Relaxed structures from a DFT study of these cases:
- C on O's site with added H near the interface of amorphous HfO2 on amorphous In3GaZn2O8
- C on O's site near the interface of amorphous HfO2 on amorphous In3GaZn2O8

They can include metastable forms and reference structures, such as a clean host or a free molecule. Learned potentials proposed many of the starting structures, and made any amorphous part.

A periodic cell (CGa10HHf40In30O159Zn20, charge +4, net moment 1 μB), relaxed in r2SCAN:
261
Lattice="11 0 0 0 11 0 0 0 26.6804" pbc="T T T"
In 1.702 9.28 0.308
O 4.311 5.758 0.353
O 5.069 0.004 0.532
O 3.457 8.279 0.749
Ga 0.824 4.103 0.766
O 10.483 5.403 0.907
In 9.62 1.844 0.986
Zn 5.049 1.887 1.076
O 0.385 7.802 1.156
O 6.961 5.322 1.447
Zn 6.891 7.421 1.448
O 7.401 9.651 1.495
O 8.841 7.354 1.622
In 9.606 9.4 1.827
O 0.552 2.636 1.928
O 0.689 10.226 1.948
In 1.847 0.974 2.049
O 1.915 5.055 2.027
In 4.828 9.52 2.001
In 3.639 6.508 2.149
Zn 7.206 0.42 2.278
In 8.851 5.266 2.329
O 3.541 2.189 2.392
Ga 0.715 6.472 2.43
O 9.218 0.41 2.502
O 6.365 2.263 2.541
Zn 5.899 4.119 2.473
O 9.101 3.204 2.758
O 5.365 7.619 2.785
O 3.117 10.434 2.982
Zn 2.995 3.795 3.325
O 2.1 7.34 3.334
O 4.57 5.017 3.499
O 5.784 10.712 3.551
O 10.498 5.879 3.677
Zn 4.29 0.927 3.778
In 1.541 9.255 3.751
O 10.267 9.088 3.927
Zn 7.731 2.413 3.955
In 10.949 3.439 3.963
O 0.672 1.305 4.247
O 7.875 5.616 4.242
In 9.953 0.134 4.535
In 5.768 6.563 4.661
In 9.233 7.365 4.664
O 8.005 0.673 4.948
O 1.829 3.852 4.861
O 7.275 8.066 4.927
In 6.642 9.928 5.305
O 3.519 1.444 5.421
O 9.748 3.637 5.641
O 7.016 3.071 5.662
O 3.852 6.88 5.738
Ga 8.048 4.63 5.843
O 1.851 9.217 5.82
In 1.541 1.376 6.18
In 2.608 5.239 6.21
O 4.736 9.732 6.332
O 6.28 5.465 6.358
O 10.707 0.088 6.541
Ga 3.389 8.457 6.523
O 9.878 7.934 6.562
Ga 4.252 0.466 6.79
Zn 5.444 3.558 6.798
In 7.61 1.418 6.929
Zn 0.276 9.201 6.955
O 7.458 10.345 7.201
O 5.558 1.56 7.434
O 0.949 5.511 7.4
O 3.792 4.178 7.508
O 8.758 5.29 7.475
In 10.516 3.96 7.639
O 2.727 0.455 7.804
Ga 9.078 7.052 7.908
O 0.819 2.299 7.966
O 9.055 2.294 8.079
Zn 6.399 5.998 8.16
O 2.957 8.14 8.349
In 10.329 0.586 8.581
O 7.479 7.551 8.74
O 6.34 4.052 8.796
O 0.524 9.735 8.893
Zn 1.246 6.503 8.982
In 6.98 9.667 9.051
O 10.307 6.99 9.289
In 2.639 10.034 9.332
Zn 5.372 1.244 9.415
Zn 2.107 2.074 9.389
In 4.368 4.386 9.542
O 4.875 10.315 9.62
O 7.248 1.168 9.726
In 8.029 3.324 9.69
O 9.063 9.956 9.713
O 10.033 4.175 9.846
O 3.988 2.41 9.948
O 5.299 6.374 9.882
O 2.652 5.506 10.112
In 3.563 7.401 10.276
Ga 10.532 8.741 10.26
O 10.294 1.224 10.573
O 1.299 7.713 10.684
O 2.273 0.464 10.751
Ga 9.806 5.881 10.804
In 7.03 7.101 10.951
O 8.021 5.274 11.101
O 6.623 9.104 11.138
In 8.448 0.392 11.214
O 1.638 2.932 11.208
O 9.182 7.639 11.418
O 3.51 8.96 11.632
Ga 5.073 10.035 11.618
In 10.579 3.034 11.666
Zn 0.714 0.38 11.839
O 8.294 2.643 11.832
In 3.539 1.879 11.974
H 6.313 3.231 12.015
In 2.073 4.783 12.025
O 10.982 9.595 12.046
O 5.361 0.797 12.237
O 4.126 4.023 12.225
O 10.905 5.179 12.179
C 7.216 3.009 12.601
In 1.61 8.234 12.698
O 6.114 6.338 12.942
Zn 7.746 5.073 13.066
O 8.135 10.666 13.085
O 10.822 1.521 13.169
In 9.375 8.79 13.168
O 2.951 6.418 13.291
Ga 4.584 5.369 13.351
O 2.634 0.943 13.634
O 7.043 2.376 13.729
O 5.268 9.776 13.65
O 10.957 7.385 13.825
O 1.316 3.899 13.921
Zn 6.058 8.034 14.034
Hf 6.481 0.412 14.21
O 7.935 8.034 14.338
Zn 3.44 10.274 14.315
O 9.113 4.766 14.354
Hf 0.039 5.491 14.398
Zn 9.729 0.848 14.687
Hf 1.228 2.013 14.717
O 2.292 8.66 14.669
O 4.476 5.159 15.189
O 0.436 0.012 15.435
O 8.117 0.353 15.488
Hf 3.151 6.995 15.505
O 5.059 2.05 15.561
O 10.421 2.601 15.587
Zn 8.474 6.778 15.576
O 4.975 7.881 15.678
O 1.543 5.806 15.901
Hf 5.791 3.864 16.148
O 7.176 5.357 16.199
O 3.05 10.57 16.243
O 5.838 10.692 16.166
O 2.431 2.383 16.317
O 10.066 5.926 16.291
Hf 9.165 3.925 16.439
O 7.495 2.75 16.456
Hf 1.243 9.732 16.697
Hf 4.257 0.911 16.978
O 7.601 7.768 17.141
Hf 5.808 8.89 17.212
O 2.486 7.814 17.331
Hf 7.799 0.881 17.374
O 10.762 8.264 17.392
O 10.998 4.086 17.691
Hf 0.636 6.396 17.7
O 9.466 10.622 17.748
Hf 1.837 3.302 17.96
O 5.537 4.302 18.086
Hf 7.025 6.027 18.21
O 9.245 2.028 18.306
O 8.485 4.623 18.281
O 5.95 1.245 18.374
Hf 9.02 8.751 18.419
O 5.287 7.312 18.454
O 4.462 9.918 18.462
O 7.195 9.935 18.527
O 1.288 10.66 18.474
O 3.45 2.028 18.635
O 2.144 5.15 18.731
O 0.92 2.047 19.185
Hf 10.456 0.53 19.305
Hf 3.56 8.139 19.429
Hf 9.934 3.661 19.513
O 10.631 5.926 19.518
O 8.204 7.113 19.513
Hf 5.242 2.876 19.608
O 1.495 7.726 19.782
Hf 2.492 0.709 20.098
O 9.987 9.417 20.058
Hf 5.896 10.615 20.057
O 6.922 2.743 20.499
O 4.574 1.077 20.706
Hf 1.486 5.772 20.679
O 3.618 6.546 20.663
O 2.726 9.745 20.737
O 9.824 1.923 20.761
O 8.696 4.562 20.792
O 5.054 9.006 20.902
O 0.655 0.173 21.032
O 0.461 3.984 21.012
O 4.358 3.78 21.151
Hf 9.256 6.405 21.176
Hf 0.707 9.074 21.253
O 7.348 10.709 21.348
O 2.324 1.954 21.701
O 0.083 6.997 21.911
Hf 0.325 2.149 22.134
O 8.035 7.681 22.131
Hf 7.501 3.634 22.165
Hf 4.343 5.574 22.333
O 6.367 5.327 22.36
O 2.211 5.653 22.559
Hf 3.891 9.176 22.646
Hf 4.151 2.182 22.72
Hf 8.217 9.6 22.689
O 1.967 8.581 22.843
O 10.227 9.432 22.827
O 4.206 0.075 23.119
O 8.77 5.363 23.125
O 6.191 2.408 23.256
O 8.917 2.646 23.33
O 4.797 7.428 23.298
O 4.004 4.062 23.649
O 0.609 0.697 23.751
O 0.458 3.278 23.828
Hf 7.217 6.677 23.851
Hf 1.316 6.894 23.875
O 7.252 8.731 24.265
O 8.621 10.973 24.269
O 3.216 1.855 24.582
Hf 9.741 4.208 24.585
Hf 7.518 1.732 24.735
Hf 10.5 10.271 24.737
O 6.122 0.233 24.943
O 10.888 5.937 24.917
O 3.729 9.229 24.869
O 5.709 5.808 24.995
O 2.794 6.315 25.044
Hf 4.119 0.139 25.305
Hf 1.177 1.903 25.314
O 0.579 8.521 25.267
O 8.032 3.556 25.511
O 8.351 6.357 25.525
Hf 3.854 4.326 25.636
Hf 4.452 7.409 25.65
Hf 7.262 9.917 26.109
O 10.846 0.577 26.239
O 10.591 3.125 26.208
O 9.274 9.181 26.239
O 5.298 3.153 26.346
O 2.159 3.529 26.309
Zn 6.747 4.733 26.317
Hf 10.001 7.141 26.386
O 2.38 0.335 26.537
O 6.045 8.288 26.548
O 7.919 0.987 26.673

A periodic cell (CGa10HHf40In30O159Zn20, charge +1, net moment 2 μB), relaxed in r2SCAN:
261
Lattice="11 0 0 0 11 0 0 0 26.6804" pbc="T T T"
O 4.344 5.741 0.334
In 1.723 9.252 0.27
O 5.068 0.006 0.516
Ga 0.838 4.083 0.745
O 3.474 8.261 0.729
O 10.506 5.392 0.909
In 9.625 1.835 0.954
Zn 5.063 1.874 1.081
O 0.404 7.784 1.129
O 6.999 5.299 1.43
Zn 6.903 7.389 1.427
O 7.415 9.652 1.481
O 8.852 7.34 1.585
In 9.613 9.388 1.794
O 0.579 2.614 1.913
O 0.698 10.213 1.907
In 1.875 0.955 1.993
O 1.94 5.051 1.986
In 4.861 9.506 1.964
In 3.656 6.505 2.116
Zn 7.216 0.417 2.273
In 8.88 5.261 2.336
O 3.567 2.161 2.414
Ga 0.731 6.454 2.408
O 9.23 0.405 2.477
O 6.418 2.272 2.508
Zn 5.92 4.117 2.458
O 9.138 3.197 2.761
O 5.385 7.609 2.763
O 3.127 10.411 2.937
Zn 3.022 3.797 3.293
O 2.112 7.334 3.304
O 4.595 5.019 3.474
O 5.785 10.709 3.542
O 10.506 5.91 3.666
In 1.538 9.247 3.707
Zn 4.249 0.865 3.821
O 10.264 9.085 3.889
Zn 7.745 2.433 3.959
In 10.988 3.393 3.976
O 7.887 5.623 4.236
O 0.689 1.279 4.25
In 9.947 0.126 4.506
In 5.771 6.58 4.66
In 9.237 7.374 4.663
O 1.853 3.93 4.795
O 8.007 0.691 4.939
O 7.282 8.094 4.889
In 6.64 9.945 5.32
O 3.5 1.357 5.476
O 9.787 3.658 5.64
O 7.046 3.1 5.668
O 3.843 6.916 5.679
O 1.856 9.301 5.765
Ga 8.084 4.654 5.851
In 1.539 1.186 6.21
In 2.608 5.271 6.198
O 4.748 9.717 6.341
O 6.311 5.509 6.363
O 10.666 0.049 6.511
O 9.9 7.941 6.547
Ga 3.362 8.472 6.526
Zn 5.491 3.596 6.85
Ga 4.258 0.426 6.886
In 7.631 1.438 6.94
Zn 0.317 9.179 6.965
O 7.465 10.366 7.208
O 5.569 1.579 7.414
O 3.812 4.224 7.485
O 8.812 5.318 7.451
O 1.02 5.541 7.464
In 10.581 3.989 7.651
O 2.735 0.327 7.893
O 0.848 2.267 7.913
Ga 9.143 7.06 7.928
O 9.075 2.326 8.081
Zn 6.371 6.068 8.166
O 2.864 8.095 8.274
In 10.317 0.582 8.55
O 6.333 4.088 8.799
O 7.538 7.565 8.751
O 0.502 9.763 8.855
Zn 1.479 6.73 8.956
In 7.025 9.689 9.091
Zn 2.156 1.939 9.314
O 10.418 7.032 9.27
Zn 5.416 1.32 9.411
In 4.308 4.468 9.524
In 2.643 9.812 9.498
O 4.967 10.388 9.603
O 7.28 1.216 9.736
In 8.022 3.355 9.729
O 9.054 10.033 9.732
O 10.055 4.247 9.787
O 5.28 6.433 9.823
O 3.991 2.454 9.893
O 2.656 5.644 10.236
Ga 10.517 8.802 10.245
O 10.43 1.198 10.512
O 2.302 0.459 10.727
O 1.34 8.001 10.703
Ga 9.828 5.92 10.755
In 7.022 7.083 10.98
O 8.02 5.277 11.149
In 3.763 7.211 11.073
O 1.67 2.978 11.177
O 6.652 9.108 11.174
In 8.537 0.557 11.255
O 9.177 7.664 11.329
In 10.63 3.025 11.559
O 3.541 9.158 11.608
Ga 5.147 10.134 11.565
Zn 0.762 0.379 11.848
O 8.515 2.719 11.767
In 3.524 1.906 11.917
O 4.041 4.07 12.121
In 2.018 4.806 12.11
O 10.815 9.688 12.075
O 5.412 0.895 12.248
O 10.849 5.233 12.186
O 5.414 6.764 12.542
In 1.366 8.346 12.774
H 6.191 2.779 12.853
Zn 8.178 4.306 12.854
O 10.819 1.513 13.146
In 9.148 8.795 13.101
O 8.081 10.711 13.062
O 2.608 6.586 13.201
Ga 4.974 5.131 13.264
C 6.357 3.679 13.446
O 2.596 0.994 13.573
O 5.212 9.852 13.68
O 10.736 7.503 13.876
O 1.224 3.936 13.96
Zn 5.884 8.054 13.988
O 7.736 7.699 14.065
Hf 6.363 0.408 14.241
Zn 3.378 10.373 14.333
O 9.143 4.665 14.423
Hf 10.988 5.6 14.4
Zn 9.76 0.732 14.665
Hf 1.172 2.035 14.698
O 2.24 8.776 14.673
O 4.376 5.299 15.004
O 5.191 1.951 15.109
O 8.072 0.439 15.419
Hf 3.132 7.024 15.358
O 0.466 10.967 15.392
O 10.403 2.463 15.634
Zn 8.302 6.726 15.573
O 4.903 7.975 15.671
Hf 5.752 3.891 15.848
O 1.504 5.909 15.844
O 2.459 2.389 16.236
O 5.833 10.772 16.18
O 6.944 5.438 16.345
O 10.011 5.958 16.262
O 3.099 10.719 16.285
O 7.455 2.814 16.372
Hf 9.227 3.878 16.445
Hf 1.337 9.751 16.682
Hf 4.314 1.184 16.874
O 7.636 7.94 17.048
Hf 5.808 8.942 17.211
Hf 7.784 0.928 17.34
O 2.496 7.845 17.276
O 4.65 3.43 17.372
O 10.794 8.299 17.375
O 0.124 4.113 17.596
Hf 0.655 6.433 17.675
O 9.474 10.696 17.676
Hf 1.994 3.323 17.925
O 9.232 2.101 18.241
O 8.613 4.668 18.216
O 5.936 1.287 18.324
Hf 7.071 6.036 18.34
Hf 9.036 8.816 18.344
O 5.298 7.399 18.426
O 4.484 9.924 18.517
O 7.216 10.033 18.518
O 1.282 10.684 18.475
O 3.358 1.888 18.677
O 2.184 5.188 18.72
O 0.886 2.141 19.134
Hf 10.477 0.572 19.246
O 5.972 4.824 19.327
Hf 10.042 3.691 19.445
Hf 3.597 8.162 19.384
Hf 5.242 3.005 19.481
O 10.674 5.884 19.501
O 8.33 7.197 19.493
O 1.486 7.725 19.731
O 10.008 9.488 20.002
Hf 5.897 10.707 20.047
Hf 2.496 0.682 20.103
O 6.833 2.456 20.52
O 4.517 1.05 20.733
O 9.818 1.953 20.709
O 8.705 4.514 20.73
Hf 1.523 5.787 20.652
O 3.619 6.588 20.661
O 2.712 9.716 20.735
O 5.075 9.045 20.906
O 0.63 0.189 21.012
O 0.481 4.002 21.038
O 4.277 3.701 21.148
Hf 9.289 6.358 21.148
Hf 0.698 9.078 21.201
O 7.335 10.664 21.384
O 2.293 1.933 21.723
O 0.1 6.988 21.88
Hf 7.498 3.498 22.018
Hf 0.308 2.15 22.096
O 8.031 7.622 22.099
Hf 4.393 5.506 22.231
O 6.407 5.211 22.387
O 2.254 5.642 22.543
Hf 3.903 9.139 22.602
Hf 4.148 2.156 22.665
Hf 8.207 9.536 22.674
O 1.961 8.568 22.824
O 10.223 9.405 22.8
O 4.193 0.037 23.117
O 8.852 5.363 23.083
O 6.19 2.367 23.259
O 8.908 2.612 23.283
O 4.801 7.373 23.276
O 4.032 4.059 23.63
O 0.601 0.678 23.729
O 0.443 3.258 23.819
Hf 7.258 6.594 23.811
Hf 1.351 6.872 23.839
O 7.27 8.654 24.269
O 8.617 10.925 24.258
O 3.215 1.839 24.563
Hf 9.73 4.207 24.55
Hf 7.524 1.706 24.688
Hf 10.508 10.251 24.7
O 6.133 0.191 24.924
O 10.93 5.911 24.907
O 3.743 9.2 24.86
O 5.755 5.794 25.002
O 2.803 6.305 25.058
O 0.585 8.504 25.245
Hf 4.126 0.121 25.268
Hf 1.176 1.894 25.277
O 8.047 3.513 25.494
O 8.404 6.269 25.495
Hf 3.864 4.313 25.604
Hf 4.486 7.383 25.602
Hf 7.279 9.893 26.084
O 10.845 0.567 26.208
O 10.602 3.123 26.2
O 9.287 9.151 26.221
O 5.3 3.142 26.348
O 2.173 3.508 26.288
Zn 6.761 4.687 26.307
Hf 10.029 7.114 26.359
O 2.385 0.312 26.512
O 7.927 0.964 26.647
O 6.043 8.289 26.562

A periodic cell (CGa10HHf40In30O159Zn20, charge +3), relaxed in r2SCAN:
261
Lattice="11 0 0 0 11 0 0 0 26.6804" pbc="T T T"
O 4.299 5.743 0.339
In 1.702 9.274 0.31
O 5.078 10.972 0.496
O 3.458 8.264 0.729
Ga 0.806 4.101 0.754
O 10.452 5.382 0.865
In 9.601 1.835 0.972
Zn 5.051 1.856 1.067
O 0.391 7.77 1.129
O 6.951 5.303 1.426
Zn 6.881 7.405 1.435
O 7.391 9.649 1.481
O 8.833 7.343 1.573
In 9.602 9.381 1.821
O 0.53 2.627 1.892
O 0.684 10.203 1.929
O 1.901 5.044 2.017
In 4.819 9.507 1.993
In 1.815 0.969 2.092
In 3.64 6.487 2.146
Zn 7.22 0.383 2.349
In 8.844 5.263 2.313
O 3.532 2.176 2.368
Ga 0.721 6.47 2.432
O 9.226 0.393 2.475
O 6.36 2.232 2.522
Zn 5.904 4.094 2.471
O 9.091 3.197 2.721
O 5.367 7.603 2.76
O 3.113 10.424 2.961
Zn 2.994 3.773 3.332
O 2.107 7.338 3.32
O 4.565 4.995 3.482
O 5.767 10.679 3.548
O 10.494 5.858 3.656
Zn 4.294 0.923 3.759
In 1.542 9.25 3.762
Zn 7.739 2.422 3.93
In 10.938 3.433 3.943
O 10.265 9.061 3.909
O 0.694 1.288 4.2
O 7.865 5.595 4.22
In 9.968 0.116 4.522
In 5.77 6.542 4.653
In 9.24 7.347 4.685
O 8.002 0.653 4.887
O 1.821 3.805 4.869
O 7.276 8.04 4.92
In 6.636 9.898 5.301
O 3.542 1.45 5.405
O 7.004 3.062 5.629
O 9.737 3.619 5.625
O 3.863 6.86 5.717
Ga 8.047 4.621 5.83
O 1.874 9.215 5.821
In 1.55 1.434 6.156
In 2.608 5.223 6.203
O 6.284 5.442 6.358
O 4.747 9.72 6.366
O 10.733 0.11 6.519
Ga 3.401 8.43 6.519
O 9.904 7.933 6.572
Ga 4.266 0.468 6.772
Zn 5.442 3.544 6.78
In 7.628 1.404 6.858
Zn 0.289 9.222 6.938
O 7.487 10.339 7.176
O 5.585 1.547 7.44
O 0.955 5.498 7.402
O 3.782 4.131 7.496
O 8.774 5.287 7.46
In 10.515 3.958 7.628
O 2.754 0.507 7.812
Ga 9.137 7.034 7.925
O 0.812 2.303 7.984
O 9.051 2.27 8.048
Zn 6.428 6 8.15
O 2.941 8.105 8.343
In 10.328 0.585 8.576
O 6.356 4.071 8.822
O 7.526 7.534 8.755
Zn 1.32 6.553 8.943
O 0.536 9.749 8.881
In 6.987 9.638 9.01
O 10.365 6.948 9.311
In 2.635 10.038 9.287
Zn 5.375 1.217 9.399
Zn 2.164 2.067 9.353
In 4.369 4.406 9.512
In 8.01 3.226 9.655
O 9.086 9.929 9.665
O 4.875 10.281 9.671
O 7.245 1.159 9.801
O 9.931 4.161 9.895
O 5.322 6.4 9.862
O 4.027 2.419 9.972
O 2.684 5.547 10.131
In 3.607 7.461 10.308
Ga 10.574 8.734 10.257
O 10.215 1.221 10.598
O 1.367 7.797 10.691
O 2.3 0.44 10.757
Ga 9.796 5.886 10.841
In 7.027 7.124 10.934
In 8.424 0.23 11.221
O 1.642 2.921 11.183
O 6.721 9.175 11.184
O 8.045 5.349 11.359
O 9.241 7.689 11.397
In 10.595 3.033 11.638
Ga 5.12 10.049 11.651
Zn 0.71 0.392 11.806
O 3.626 8.904 11.827
O 8.152 2.611 11.912
In 3.541 1.866 11.978
In 2.079 4.776 11.999
O 0.006 9.616 12.073
H 6.493 3.743 12.161
O 10.941 5.183 12.188
O 5.395 0.819 12.314
O 4.101 3.994 12.293
C 7.168 3.003 12.604
In 1.627 8.248 12.726
O 5.983 6.375 12.954
O 10.831 1.55 13.162
In 9.401 8.79 13.177
O 8.214 10.691 13.184
Zn 7.899 5.689 13.307
Ga 4.518 5.364 13.393
O 2.87 6.39 13.387
O 2.642 0.921 13.648
O 5.344 9.813 13.745
O 6.922 2.602 13.764
O 1.334 3.874 13.942
O 10.957 7.383 13.856
Zn 6.028 8.03 14.047
O 7.96 7.65 14.117
Hf 6.411 0.48 14.307
Zn 3.44 10.243 14.304
O 9.174 4.686 14.355
Hf 0.082 5.473 14.401
Zn 9.712 0.787 14.627
Hf 1.225 1.995 14.709
O 2.27 8.657 14.74
O 4.451 5.154 15.241
O 0.41 10.97 15.415
O 8.083 0.414 15.509
O 5.112 2.008 15.521
Hf 3.144 6.975 15.539
O 10.44 2.546 15.626
Zn 8.563 6.882 15.715
O 4.965 7.888 15.704
O 1.556 5.769 15.955
Hf 5.812 3.876 16.126
O 7.169 5.39 16.169
O 3.051 10.572 16.248
O 5.825 10.703 16.21
O 2.476 2.362 16.31
O 10.094 5.927 16.297
Hf 9.195 3.913 16.413
O 7.505 2.771 16.455
Hf 1.244 9.716 16.674
Hf 4.222 0.938 16.976
O 7.586 7.823 17.118
Hf 5.767 8.909 17.243
Hf 7.784 0.907 17.404
O 2.475 7.804 17.366
O 10.734 8.269 17.396
O 10.995 4.091 17.691
Hf 0.639 6.408 17.73
O 9.435 10.637 17.755
Hf 1.832 3.311 17.934
O 5.55 4.31 18.067
O 8.486 4.643 18.247
Hf 7.02 6.024 18.189
O 9.236 2.044 18.309
O 5.927 1.267 18.369
Hf 9.003 8.773 18.446
O 5.281 7.318 18.47
O 4.431 9.937 18.482
O 1.277 10.664 18.457
O 3.438 2.047 18.637
O 7.17 9.944 18.554
O 2.141 5.136 18.752
O 0.918 2.058 19.166
Hf 10.458 0.543 19.293
Hf 3.537 8.142 19.442
Hf 9.927 3.672 19.508
O 10.62 5.918 19.52
O 8.197 7.114 19.489
Hf 5.226 2.895 19.605
O 1.471 7.717 19.781
Hf 2.48 0.715 20.094
O 9.972 9.431 20.067
Hf 5.878 10.63 20.077
O 6.905 2.739 20.489
O 4.556 1.095 20.703
O 9.818 1.926 20.746
Hf 1.474 5.762 20.694
O 3.602 6.56 20.676
O 2.711 9.745 20.731
O 8.656 4.567 20.753
O 5.047 9.015 20.907
O 0.646 0.175 21.02
O 0.433 3.987 21.018
O 4.338 3.796 21.141
Hf 9.244 6.398 21.178
Hf 0.696 9.075 21.258
O 7.336 10.724 21.356
O 2.305 1.961 21.693
O 0.072 6.99 21.908
Hf 0.301 2.145 22.144
O 8.021 7.68 22.107
Hf 7.497 3.633 22.155
O 6.358 5.322 22.348
Hf 4.337 5.578 22.343
O 2.2 5.643 22.561
Hf 4.137 2.185 22.714
Hf 3.885 9.171 22.651
Hf 8.217 9.597 22.677
O 1.962 8.574 22.834
O 10.228 9.419 22.817
O 4.185 0.076 23.102
O 8.768 5.359 23.091
O 6.182 2.403 23.225
O 8.93 2.642 23.295
O 4.806 7.427 23.289
O 3.998 4.059 23.641
O 0.598 0.695 23.741
O 0.46 3.28 23.819
Hf 7.205 6.678 23.843
Hf 1.309 6.893 23.878
O 7.254 8.732 24.245
O 8.629 10.975 24.233
O 3.211 1.858 24.571
Hf 9.737 4.205 24.574
Hf 7.516 1.715 24.704
Hf 10.493 10.261 24.739
O 6.117 0.226 24.906
O 10.882 5.929 24.899
O 3.735 9.221 24.851
O 5.701 5.795 24.98
O 2.793 6.311 25.025
Hf 4.11 0.135 25.293
Hf 1.169 1.89 25.316
O 0.578 8.514 25.254
O 8.002 3.558 25.451
O 8.35 6.342 25.488
Hf 3.843 4.309 25.631
Hf 4.449 7.399 25.651
Hf 7.246 9.922 26.107
O 10.839 0.561 26.229
O 10.567 3.104 26.177
O 9.26 9.176 26.215
O 5.282 3.13 26.33
O 2.135 3.533 26.287
Zn 6.729 4.708 26.305
Hf 9.991 7.133 26.375
O 2.374 0.325 26.505
O 6.056 8.265 26.516
O 7.918 0.985 26.624
